DFT results

At the DFT (PBE) level, a (100)-oriented surface of BaNiS₂ in P4/nmm (8.7 Å thin film) (remark: doubtful: it includes the strain energy of another functional's geometry) shows a specific surface energy of 0.6 J m-2. According to DFT (PBEsol), a (10-10)-oriented surface of wurtzite CuI (3.6 Å thin film) has a specific surface energy of 0.2 J m-2. According to DFT-LDA, the (100) surface of Co2HfSi2 in I4/mmm (7.4 Å film) (remark: doubtful: it includes the strain energy of another functional's geometry) has a specific surface energy of 3.0 J m-2. At the DFT (PBE) level, a (100)-oriented surface of orthorhombic NiGe in Pnma (5.4 Å thin film) shows a specific surface energy of 1.5 J m-2. At the PET-OMAD-S (machine-learned potential) level, a (010)-oriented surface of Cd₃In in Immm (11.1 Å thin film) shows a specific surface energy of 0.4 J m-2. According to PET-OMAD-S (machine-learned potential), a (0001)-oriented surface of 4H-Cu (10.4 Å thin film) has a specific surface energy of 1.6 J m-2. Experiment gives Cu (Fm-3m) a mean surface energy of 1.67 J/m². According to DFT (PBEsol), a (010)-oriented surface of frohbergite (FeTe₂) (15.4 Å thin film) has a specific surface energy of 1.1 J m-2. According to vdW-DF, the (010) surface of CdAl2SnSb4 in Cm (6.7 Å film) (remark: doubtful: it includes the strain energy of another functional's geometry) has a specific surface energy of 0.5 J m-2. At the DFT (PBEsol) level, the (110) surface of AgNiCuAl in P4mm (8.2 Å film) shows a specific surface energy of 1.5 J m-2. According to PET-OMat-S (machine-learned potential), a (110)-oriented surface of β-GaN (9.6 Å thin film) has a specific surface energy of 1.7 J m-2. At the PBE+U level, a (010)-oriented surface of CrF₂ in P2₁/c (4.6 Å thin film) shows a specific surface energy of 0.8 J m-2. According to optB88-vdW, a (010)-oriented surface of MnP-type PtSi (9.0 Å thin film) (remark: doubtful: it includes the strain energy of another functional's geometry) has a specific surface energy of 1.6 J m-2.